- GdLu5N6 (space group C2/m): HSEsol maximum local spin moment 6.951 Bohr magnetons